Compound	Space group	Case	Theory	Remark	Result
TiNbMo6	P4/mmm	-	MACE-MPA-0 (machine-learned potential)	-	arithmetic mean of the Voigt and Reuss shear moduli 95.26 GPa; modulus of elasticity (Hill average) 255.3 GPa; elastic stiffness coefficient c11 383.0 GPa; elastic stiffness coefficient c12 251.9 GPa; elastic stiffness coefficient c13 162.3 GPa; elastic stiffness coefficient c33 478.5 GPa
MnNi6Hg	P4/mmm	-	SevenNet-l3i5 (machine-learned potential)	-	arithmetic mean of the Voigt and Reuss shear moduli 48.84 GPa; modulus of elasticity (Hill average) 132.1 GPa; elastic stiffness coefficient c11 191.5 GPa; elastic stiffness coefficient c12 111.6 GPa; elastic stiffness coefficient c13 137.2 GPa; elastic stiffness coefficient c33 192.8 GPa
SrPb2Te2Se	Immm	-	PET-OMat-S (machine-learned potential)	-	arithmetic mean of the Voigt and Reuss shear moduli 20.40 GPa; modulus of elasticity (Hill average) 52.05 GPa; Hill-averaged Poisson ratio 0.276; longitudinal wave velocity of the polycrystalline aggregate 3.127 km s⁻¹; polycrystalline transverse sound velocity 1.741 km s⁻¹; Θ_D (elastic) 177.5 K
NaRa2ReO6 (sodium radium rhenium oxide)	Fm-3m	-	PET-MAD-S 1.6 (machine-learned potential)	-	arithmetic mean of the Voigt and Reuss shear moduli 51.34 GPa; modulus of elasticity (Hill average) 117.9 GPa; elastic stiffness coefficient c11 133.4 GPa; elastic stiffness coefficient c12 16.98 GPa; elastic stiffness coefficient c44 47.21 GPa; Hill-averaged Poisson ratio 0.148
Ti-Pt-Ni compound Ti2PtNi	P21/m	-	PET-OMat-S (machine-learned potential)	-	arithmetic mean of the Voigt and Reuss shear moduli 40.39 GPa; modulus of elasticity (Hill average) 112.0 GPa; Hill-averaged Poisson ratio 0.387; longitudinal wave velocity of the polycrystalline aggregate 4.697 km s⁻¹; polycrystalline transverse sound velocity 2.016 km s⁻¹; Θ_D (elastic) 277.5 K
Mg-Zr-Co compound MgZr4Co5	P4/mmm	-	EAM (force field)	-	arithmetic mean of the Voigt and Reuss shear moduli 39.00 GPa; modulus of elasticity (Hill average) 105.2 GPa; elastic stiffness coefficient c11 136.4 GPa; elastic stiffness coefficient c12 105.6 GPa; elastic stiffness coefficient c13 105.6 GPa; elastic stiffness coefficient c33 135.8 GPa
MnWP2	P63/mmc	-	PET-OMat-S (machine-learned potential)	-	arithmetic mean of the Voigt and Reuss shear moduli 112.2 GPa; modulus of elasticity (Hill average) 274.5 GPa; elastic stiffness coefficient c11 241.2 GPa; elastic stiffness coefficient c12 76.94 GPa; elastic stiffness coefficient c13 137.7 GPa; elastic stiffness coefficient c33 377.7 GPa
TiNbCo4Ag2	P-4m2	-	MACE-MPA-0 (machine-learned potential)	-	arithmetic mean of the Voigt and Reuss shear moduli 46.86 GPa; modulus of elasticity (Hill average) 128.4 GPa; elastic stiffness coefficient c11 198.4 GPa; elastic stiffness coefficient c12 180.4 GPa; elastic stiffness coefficient c13 125.3 GPa; elastic stiffness coefficient c33 222.0 GPa
Rh5Ni	Cmmm	-	SevenNet-0 (machine-learned potential)	-	arithmetic mean of the Voigt and Reuss shear moduli 75.43 GPa; modulus of elasticity (Hill average) 206.7 GPa; Hill-averaged Poisson ratio 0.370; longitudinal wave velocity of the polycrystalline aggregate 5.639 km s⁻¹; polycrystalline transverse sound velocity 2.558 km s⁻¹; Θ_D (elastic) 358.3 K
Sc-Hf-Cd compound Sc3HfCd4	P4/mmm	with the lattice vectors of Sc3HfZn4	MACE-MPA-0 (machine-learned potential)	-	arithmetic mean of the Voigt and Reuss shear moduli 41.11 GPa; modulus of elasticity (Hill average) 113.1 GPa; elastic stiffness coefficient c11 158.7 GPa; elastic stiffness coefficient c12 147.1 GPa; elastic stiffness coefficient c13 148.3 GPa; elastic stiffness coefficient c33 165.4 GPa
Cs2ScAlF4Cl4	I4/mmm	-	PET-MAD-S 1.6 (machine-learned potential)	-	arithmetic mean of the Voigt and Reuss shear moduli 28.17 GPa; modulus of elasticity (Hill average) 70.87 GPa; elastic stiffness coefficient c11 89.67 GPa; elastic stiffness coefficient c12 48.45 GPa; elastic stiffness coefficient c13 25.66 GPa; elastic stiffness coefficient c33 70.20 GPa
Pd-Hf compound Pd3Hf	Pm-3m	-	PET-OMAD-S (machine-learned potential)	-	arithmetic mean of the Voigt and Reuss shear moduli 90.97 GPa; modulus of elasticity (Hill average) 232.8 GPa; elastic stiffness coefficient c11 269.6 GPa; elastic stiffness coefficient c12 129.4 GPa; elastic stiffness coefficient c44 108.3 GPa; Hill-averaged Poisson ratio 0.280
CrV2ZnN (chromium vanadium zinc nitride)	P4/mmm	-	SevenNet-0 (machine-learned potential)	-	arithmetic mean of the Voigt and Reuss shear moduli 57.90 GPa; modulus of elasticity (Hill average) 161.6 GPa; elastic stiffness coefficient c11 419.4 GPa; elastic stiffness coefficient c12 166.3 GPa; elastic stiffness coefficient c13 197.9 GPa; elastic stiffness coefficient c33 355.5 GPa
Pt-Rh-Cu-Al compound Pt3Rh2CuAl6	Cmmm	-	PET-OMat-S (machine-learned potential)	-	arithmetic mean of the Voigt and Reuss shear moduli 55.94 GPa; modulus of elasticity (Hill average) 151.5 GPa; Hill-averaged Poisson ratio 0.354; longitudinal wave velocity of the polycrystalline aggregate 4.979 km s⁻¹; polycrystalline transverse sound velocity 2.369 km s⁻¹; Θ_D (elastic) 328.3 K
NaInSnF6 (sodium indium tin fluoride)	P312	-	DFT (PBEsol)	-	arithmetic mean of the Voigt and Reuss shear moduli 8.06 GPa; modulus of elasticity (Hill average) 21.67 GPa; elastic stiffness coefficient c11 44.06 GPa; elastic stiffness coefficient c12 27.86 GPa; elastic stiffness coefficient c13 16.97 GPa
Ir3Rh3Pt2Al8	C2/m	-	PET-MAD-S 1.6 (machine-learned potential)	doubtful: it relaxed to a cell whose proportions differ from the given one's by over 8%	arithmetic mean of the Voigt and Reuss shear moduli 69.71 GPa; modulus of elasticity (Hill average) 185.2 GPa; configurational energy relative to the ordered Fmm2 structure containing 57% unlike pairs -1.803 meV/atom; Hill-averaged Poisson ratio 0.328; longitudinal wave velocity of the polycrystalline aggregate 4.906 km s⁻¹; polycrystalline transverse sound velocity 2.480 km s⁻¹
La-Fe-Ga compound LaFe2Ga	P63/mmc	-	DFT (r2SCAN)	-	arithmetic mean of the Voigt and Reuss shear moduli 37.95 GPa; modulus of elasticity (Hill average) 97.33 GPa; elastic stiffness coefficient c11 168.9 GPa; elastic stiffness coefficient c12 56.55 GPa; elastic stiffness coefficient c13 39.91 GPa; elastic stiffness coefficient c33 93.50 GPa
Ti-Al compound TiAl6	C2/m	-	EAM (force field)	-	arithmetic mean of the Voigt and Reuss shear moduli 21.78 GPa; modulus of elasticity (Hill average) 58.48 GPa; Hill-averaged Poisson ratio 0.343; longitudinal wave velocity of the polycrystalline aggregate 5.558 km s⁻¹; polycrystalline transverse sound velocity 2.720 km s⁻¹; Θ_D (elastic) 354.4 K
In3Al3Sb4As2	P3m1	-	PET-OMat-S (machine-learned potential)	-	arithmetic mean of the Voigt and Reuss shear moduli 23.72 GPa; modulus of elasticity (Hill average) 60.57 GPa; elastic stiffness coefficient c11 79.60 GPa; elastic stiffness coefficient c12 29.33 GPa; elastic stiffness coefficient c13 24.56 GPa; elastic stiffness coefficient c33 90.98 GPa
La-Pt-Zn compound LaPt2Zn2	P4/mmm	-	MACE-MPA-0 (machine-learned potential)	-	arithmetic mean of the Voigt and Reuss shear moduli 29.36 GPa; modulus of elasticity (Hill average) 79.95 GPa; elastic stiffness coefficient c11 136.4 GPa; elastic stiffness coefficient c12 46.54 GPa; elastic stiffness coefficient c13 87.27 GPa; elastic stiffness coefficient c33 199.3 GPa
Re-Ni-Pd-Cu compound ReNi2Pd2Cu3	P4mm	-	PET-OMat-S (machine-learned potential)	-	arithmetic mean of the Voigt and Reuss shear moduli 54.31 GPa; modulus of elasticity (Hill average) 148.0 GPa; elastic stiffness coefficient c11 236.6 GPa; elastic stiffness coefficient c12 129.1 GPa; elastic stiffness coefficient c13 170.0 GPa; elastic stiffness coefficient c33 205.2 GPa
Ba2Y2O5 (barium yttrium oxide)	C2/m	-	MACE-MPA-0 (machine-learned potential)	-	arithmetic mean of the Voigt and Reuss shear moduli 38.91 GPa; modulus of elasticity (Hill average) 102.9 GPa; Hill-averaged Poisson ratio 0.323; longitudinal wave velocity of the polycrystalline aggregate 5.211 km s⁻¹; polycrystalline transverse sound velocity 2.667 km s⁻¹; Θ_D (elastic) 339.6 K
Pt-Ni-Cu compound Pt3Ni4Cu	I4/mmm	-	PET-OMat-S (machine-learned potential)	-	arithmetic mean of the Voigt and Reuss shear moduli 79.60 GPa; modulus of elasticity (Hill average) 211.0 GPa; elastic stiffness coefficient c11 283.5 GPa; elastic stiffness coefficient c12 164.0 GPa; elastic stiffness coefficient c13 167.7 GPa; elastic stiffness coefficient c33 248.4 GPa
Hf2PtNiSi4	Pm	-	PET-OMat-S (machine-learned potential)	-	arithmetic mean of the Voigt and Reuss shear moduli 52.26 GPa; modulus of elasticity (Hill average) 140.7 GPa; Hill-averaged Poisson ratio 0.346; longitudinal wave velocity of the polycrystalline aggregate 4.716 km s⁻¹; polycrystalline transverse sound velocity 2.288 km s⁻¹; Θ_D (elastic) 310.1 K